Computed values

WC gives rhombohedral Y2AlCo3 in R-3m an average DOS within approximately ±0.4 eV of the Fermi level of 1.134 states/eV per atom.
HSE predicts that Mg incorporated on the Sb sublattice (MgSb) in monoclinic BaAuSbSe3 in P21/m (1 in 4) has an average DOS within approximately ±0.4 eV of the Fermi level of 0.038 states/eV per atom.
GGA-PBEsol predicts that a neutral Hf-site vacancy (VHf) in orthorhombic HfTi2AlN in Cmcm (30-atom cell) has an average DOS within approximately ±0.4 eV of the Fermi level of 0.667 states/eV per atom.
GGA-PBEsol predicts that hexagonal Ca5Ir3O12 in P-62m has an average DOS within approximately ±0.4 eV of the Fermi level of 0.518 states/eV per atom.
optB88-vdW predicts that orthorhombic Ca2Pt3CuAs4 in C222 has an average DOS within approximately ±0.4 eV of the Fermi level of 0.353 states/eV per atom.
MS2 gives CaRuO3 in Cmcm (remark: doubtful: the cells may be in different spin or electronic states, so their differences needn't come from the stated change) an average DOS within approximately ±0.4 eV of the Fermi level of 0.593 states/eV per atom.
r2SCAN+SOC predicts that Ta incorporated on the W sublattice (TaW) (site 5 of 5) in monoclinic W5MoIr5Cu in Pm (1 in 10) has an average DOS within approximately ±0.4 eV of the Fermi level of 0.583 states/eV per atom.
r²SCAN gives tetragonal Sr14CaMg in P4/mmm an average DOS within approximately ±0.4 eV of the Fermi level of 1.196 states/eV per atom.
vdW-DF3-opt1 gives Ti6AlPb in P-3m1 an average DOS within approximately ±0.4 eV of the Fermi level of 1.159 states/eV per atom.
r²SCAN gives Au incorporated on the Cu sublattice (AuCu) (site 4 of 4) in trigonal RhPt4Cu7 in P-3m1 (14.3% Au) an average DOS within approximately ±0.4 eV of the Fermi level of 0.563 states/eV per atom.
r2SCAN+SOC gives a neutral N vacancy (next to 6 Nb) in Ta3Nb2N5 in P-6m2 (40-atom cell) an average DOS within approximately ±0.4 eV of the Fermi level of 0.183 states/eV per atom.
vdW-DF2 predicts that monoclinic Ba4In2O in P21/m has an average DOS within approximately ±0.4 eV of the Fermi level of 0.835 states/eV per atom.
SOGGA11 predicts that Pt incorporated on the Co sublattice (PtCo) in cubic ScNbCo4 in F-43m (1 in 16) has an average DOS within approximately ±0.4 eV of the Fermi level of 1.321 states/eV per atom.
r²SCAN predicts that Sn2Si2CGe3 in Cmm2 has an average DOS within approximately ±0.4 eV of the Fermi level of 0.032 states/eV per atom, a Voigt–Reuss–Hill shear modulus of 57.14 GPa, an isotropic Young's modulus in the Voigt–Reuss–Hill (VRH) scheme of 138.9 GPa, a Voigt-Reuss-Hill Poisson ratio ν_VRH of 0.215 and an empirical-model Hv of 8.628 GPa.
r2SCAN+SOC gives tetragonal ScPt2Zn in I4/mmm an average DOS within approximately ±0.4 eV of the Fermi level of 0.311 states/eV per atom.
HSE gives a neutral Zn-on-Mg antisite defect (ZnMg) (site 3 of 3) in tetragonal Mg5CuZn4 in P4/mmm (40-atom cell) an average DOS within approximately ±0.4 eV of the Fermi level of 0.248 states/eV per atom.
rev-vdW-DF2 predicts that tetragonal LaRhPdGa2 in P4/nmm has an average DOS within approximately ±0.4 eV of the Fermi level of 0.551 states/eV per atom.
vdW-DF3-opt2 gives orthorhombic TiNi3Si4 in Pmc21 an average DOS within approximately ±0.4 eV of the Fermi level of 0.443 states/eV per atom.
HSE gives Au incorporated on the Ir sublattice (AuIr) in tetragonal Mg4IrZn in I4/m (1 in 10) an average DOS within approximately ±0.4 eV of the Fermi level of 0.357 states/eV per atom.
SOGGA predicts that a neutral Y-site vacancy (VY) in cubic Y6In2NO in Fm-3m (40-atom cell) has an average DOS within approximately ±0.4 eV of the Fermi level of 0.489 states/eV per atom.
GGA-PBEsol predicts that monoclinic Ti2VTa2C5 in Cm has an average DOS within approximately ±0.4 eV of the Fermi level of 0.336 states/eV per atom.
r²SCAN predicts that vanadium incorporated on the W sublattice in hexagonal ZnWN2 in P63mc (1 in 8) has an average DOS within approximately ±0.4 eV of the Fermi level of 0.086 states/eV per atom.
GGA-PBEsol gives hexagonal Ta4SnC2As in P-6m2 an average DOS within approximately ±0.4 eV of the Fermi level of 0.393 states/eV per atom.
r2SCAN+D3(BJ)-ATM predicts that a neutral O interstitial defect (O_i) in orthorhombic Mg2Rh in Cmcm (36-atom cell) has an average DOS within approximately ±0.4 eV of the Fermi level of 0.288 states/eV per atom.
r2SCAN+rVV10 predicts that a neutral H interstitial defect (H_i) in tetragonal Pd2Ni in I4/mmm (27-atom cell) (remark: doubtful: the cells may be in different spin or electronic states, so their differences needn't come from the stated change) has an average DOS within approximately ±0.4 eV of the Fermi level of 0.833 states/eV per atom, a DOS spin polarization near E_F of -59.36 % and a maximum local spin moment of 1.128 μB.
rVV10 gives rhombohedral La4Zn3Ga in R-3m an average DOS within approximately ±0.4 eV of the Fermi level of 0.956 states/eV per atom.
GGA-PBEsol predicts that a neutral C interstitial defect (C_i) in rhombohedral Sc2BiTe in R3m (28-atom cell) has an average DOS within approximately ±0.4 eV of the Fermi level of 0.530 states/eV per atom.
r2SCAN+SOC gives a neutral Ti-on-Ir antisite defect (TiIr) in tetragonal TiIr2Ga in P4/mmm (32-atom cell) an average DOS within approximately ±0.4 eV of the Fermi level of 0.487 states/eV per atom.
optB88-vdW gives W incorporated on the Ti sublattice (WTi) in tetragonal TiNb2Ga4 in I4/mmm (1 in 4) an average DOS within approximately ±0.4 eV of the Fermi level of 0.484 states/eV per atom.
r²SCAN predicts that Ti incorporated on the vanadium sublattice (Ti_V) in hexagonal V2WB6 in P6/mmm (1 in 6) has an average DOS within approximately ±0.4 eV of the Fermi level of 0.394 states/eV per atom.
GGA-PBEsol predicts that a neutral S-on-Pt antisite in PtSTe in P21/m (24-atom cell) has an average DOS within approximately ±0.4 eV of the Fermi level of 0.306 states/eV per atom.
MN15-L gives Hf2NbZr3GeSi2 in Amm2 an average DOS within approximately ±0.4 eV of the Fermi level of 0.451 states/eV per atom.